Computed values

We ran optB88-vdW on a 2D form of SnSe2 and found that its lowest optical phonon frequency at Γ (imaginary shown as negative) is 104.9 cm-1.
We ran PET-OMAD-S (machine-learned potential) on WMo3 (Cmmm) (-1.5% uniaxial strain along [010]) and found that its lowest optical phonon frequency at Γ (imaginary shown as negative) is 98.75 cm-1.
When HfSe2O6 (P21/c) is calculated with SevenNet-l3i5 (machine-learned potential), the lowest optical phonon frequency at Γ (imaginary shown as negative) is 29.61 cm-1.
When AlCoNiTi (P4mm, #99) is calculated with MACE-MPA-0 (machine-learned potential), the lowest optical phonon frequency at Γ (imaginary shown as negative) is 165.2 cm-1.
We ran GGA-PBE on antifluorite Rh2P and found that its lowest optical phonon frequency at Γ (imaginary shown as negative) is 239.9 cm-1.
When CrIn2O6 (P-31m, #162) (ε = +3% along [0001], all other strain components zero) is calculated with GGA-PBEsol, the lowest optical phonon frequency at Γ (imaginary shown as negative) is -179.1 cm-1.
We ran PET-OMAD-S (machine-learned potential) on ordered Mg0.5Cd0.5Te (P4/mmm, #123) and found that its lowest optical phonon frequency at Γ (imaginary shown as negative) is 26.42 cm-1.
When GaAlO3 (Cm, #8) is calculated with r²SCAN, the lowest optical phonon frequency at Γ (imaginary shown as negative) is 128.9 cm-1.